First-principles data

compound; symmetry; system; theory; remark; result
AuCd₂Ga; R3m; -; DFT (r2SCAN); -; "density of states N(E) averaged over approximately E_F ± 0.2 eV 0.323 states/eV per atom; avg. Fermi velocity v_F 11.22 10⁵ m/s; direction-averaged Drude plasma frequency 7.425 eV; ω_p (basal plane) 7.464 eV; c-axis Drude plasma frequency 7.346 eV; orientationally averaged ρλ figure of merit 11.06 10⁻¹⁶ Ω m²"
F₆RuV; R3̄; -; MS-B86bl; -; "density of states N(E) averaged over approximately E_F ± 0.2 eV 0.177 states/eV per atom; spin polarisation of the electronic states near the Fermi level 100 %; largest single-site spin moment (m_max) 1.828 μ_B"
C₂MoSi; R3m; -; hybrid DFT (HSE06); -; "density of states N(E) averaged over approximately E_F ± 0.2 eV 0.259 states/eV per atom; avg. Fermi velocity v_F 4.126 10⁵ m/s"
AlGeSb; R3̄m; -; SG4; -; density of states N(E) averaged over approximately E_F ± 0.2 eV 0.110 states/eV per atom
Cu₂Ge₂La; I4/mmm; -; DFT (PBEsol); -; "density of states N(E) averaged over approximately E_F ± 0.2 eV 0.284 states/eV per atom; direction-averaged Drude plasma frequency 5.006 eV; ω_p (basal plane) 4.877 eV; c-axis Drude plasma frequency 5.254 eV; orientationally averaged ρλ figure of merit 15.29 10⁻¹⁶ Ω m²; basal-plane ρλ 16.74 10⁻¹⁶ Ω m²"
In₃Sc₃Si₂Zn; P6̄2m; -; r²SCAN+D3(BJ)-ATM+SOC; -; density of states N(E) averaged over approximately E_F ± 0.2 eV 0.523 states/eV per atom
CoMnRhSi; F4̄3m; -; PBEsol+SOC; -; "density of states N(E) averaged over approximately E_F ± 0.2 eV 0.286 states/eV per atom; largest single-site spin moment (m_max) 3.299 μ_B; largest absolute orbital contribution to an atom's magnetic moment 0.034 μ_B"
AgNiTi; I4mm; -; HSE12s; -; "density of states N(E) averaged over approximately E_F ± 0.2 eV 0.280 states/eV per atom; avg. Fermi velocity v_F 5.540 10⁵ m/s"
S₃Sn₂; P3̄m1; -; mBEEF; -; density of states N(E) averaged over approximately E_F ± 0.2 eV 0.345 states/eV per atom
Al₂As₃BiIn₂; R3m; -; rev-vdW-DF2; -; density of states N(E) averaged over approximately E_F ± 0.2 eV 0.154 states/eV per atom
Heusler Cu₂InY; -; -; DFT (r2SCAN); -; "density of states N(E) averaged over approximately E_F ± 0.2 eV 0.326 states/eV per atom; avg. Fermi velocity v_F 6.959 10⁵ m/s"
AlMo₃Nb₃Ni; Pmm2; -; DFT (LDA); -; density of states N(E) averaged over approximately E_F ± 0.2 eV 1.198 states/eV per atom
MoNiSi; Imma; in the MoNiGa lattice; hybrid DFT (HSE06); -; density of states N(E) averaged over approximately E_F ± 0.2 eV 0.396 states/eV per atom
FeNbO₆PbSr; F4̄3m; -; vdW-DF; not the ground state; "density of states N(E) averaged over approximately E_F ± 0.2 eV 0.131 states/eV per atom; spin polarisation of the electronic states near the Fermi level 18.07 %; largest single-site spin moment (m_max) 3.999 μ_B"
BaSe₃Y₂; P3̄m1; -; WC; -; density of states N(E) averaged over approximately E_F ± 0.2 eV 0.414 states/eV per atom
Pt3IrSi2; Cm; -; DFT (r2SCAN); -; "density of states N(E) averaged over approximately E_F ± 0.2 eV 0.179 states/eV per atom; direction-averaged Drude plasma frequency 5.919 eV; orientationally averaged ρλ figure of merit 16.52 10⁻¹⁶ Ω m²"
CaHfIr₂Nb; I4̄m2; -; vdW-DF-C09; -; density of states N(E) averaged over approximately E_F ± 0.2 eV 0.559 states/eV per atom
CGe₄Si; P3m1; external pressure of 4.5 GPa; AM05+SOC; -; density of states N(E) averaged over approximately E_F ± 0.2 eV 0.091 states/eV per atom
IrN2; Pnnm; -; DFT (PBEsol); -; density of states N(E) averaged over approximately E_F ± 0.2 eV 0.353 states/eV per atom
AgBrCl; P2₁/m; uniaxially strained by +2% along [010], zero transverse strain; HSE06+D3(BJ); -; "density of states N(E) averaged over approximately E_F ± 0.2 eV 0.570 states/eV per atom; strain-induced change in total energy 2.040 meV atom⁻¹; uniaxial stress (tension positive) 1.238 GPa"
GeNi; P2₁3; -; MS-PBEl; doubtful: the average over energy may be far from the value at the Fermi level itself, and can even change the other way; density of states N(E) averaged over approximately E_F ± 0.2 eV 0.397 states/eV per atom
NiCuAl2; Cm; -; DFT (r2SCAN); -; "density of states N(E) averaged over approximately E_F ± 0.2 eV 0.223 states/eV per atom; avg. Fermi velocity v_F 8.611 10⁵ m/s; direction-averaged Drude plasma frequency 6.224 eV; orientationally averaged ρλ figure of merit 12.11 10⁻¹⁶ Ω m²"
C₂VW; Amm2; -; AM05; -; density of states N(E) averaged over approximately E_F ± 0.2 eV 0.736 states/eV per atom
CaSbSc; P4/nmm; -; LAK; -; density of states N(E) averaged over approximately E_F ± 0.2 eV 0.719 states/eV per atom
PtS₃TeTi; P3m1; -; r²SCAN+D3(BJ); -; density of states N(E) averaged over approximately E_F ± 0.2 eV 0.364 states/eV per atom
Pt₂S₂Te₄Zr; P3m1; biaxial ε_∥ = +2.25%, (0001) plane; r²SCAN+rVV10+SOC; -; "density of states N(E) averaged over approximately E_F ± 0.2 eV 0.438 states/eV per atom; strain-induced change in total energy 9.798 meV atom⁻¹; mean in-plane normal stress in the tension-positive convention 2.867 GPa"
RhSiV₆; Pm3̄; -; HISS; -; density of states N(E) averaged over approximately E_F ± 0.2 eV 0.627 states/eV per atom
B₄InP₅; R3m; -; r²SCAN+SOC; -; density of states N(E) averaged over approximately E_F ± 0.2 eV 0.168 states/eV per atom
SSbZr₂; R3m; in the Ti₂SbS lattice; hybrid DFT (HSE06); -; "density of states N(E) averaged over approximately E_F ± 0.2 eV 0.405 states/eV per atom; avg. Fermi velocity v_F 6.711 10⁵ m/s"
AsSc₂Te; P6₃/mmc; -; SCAN; -; density of states N(E) averaged over approximately E_F ± 0.2 eV 0.519 states/eV per atom
CTa₂; R3̄m; in the Zr₂C lattice; DFT (r2SCAN); -; "density of states N(E) averaged over approximately E_F ± 0.2 eV 0.528 states/eV per atom; avg. Fermi velocity v_F 2.823 10⁵ m/s; direction-averaged Drude plasma frequency 2.283 eV; ω_p (basal plane) 2.241 eV; orientationally averaged ρλ figure of merit 26.88 10⁻¹⁶ Ω m²; basal-plane ρλ 31.36 10⁻¹⁶ Ω m²"
Rb3ZnF6; P-1; -; DFT (r2SCAN); -; "density of states N(E) averaged over approximately E_F ± 0.2 eV 0.930 states/eV per atom; Voigt–Reuss–Hill shear modulus 4.97 GPa; E_Hill 14.27 GPa; ν_VRH 0.435; aggregate compressional wave velocity V_P 3.286 km/s; speed of sound (shear waves, polycrystal) 1.118 km/s"